First-principles data

Q: What does hybrid DFT (HSE06) give for a palladium atom occupying a hafnium lattice site (PdHf) in m-hafnium oxide (-3 charge state, S = 1/2, symmetry close to C1)?
A: The N↑ − N↓ summed over all Hf atoms is 0.02 electrons, the N↑ − N↓ summed over all O atoms is 0.21 electrons and the N↑ − N↓ summed over all Pd atoms is 0.77 electrons.